Simulation summary

When a neutral vacancy on the Al sublattice (V_Al) (next to 4 P) in Ga₂Al₂P₃As [P3m1, trigonal] (32-atom cell) is calculated with RS-DDH (remark: doubtful: the moment doesn't fit the electron count, so bands are partly filled on this k-mesh), the calculated maximum bandgap in the neighbourhood of the Fermi energy is 1.119 eV, the calculated HOMO-LUMO energy gap ΔEHL is 0.000 eV, the total magnetic moment per cell is 1.5 Bohr magnetons and the highest spin moment of any atom is 0.299 Bohr magnetons.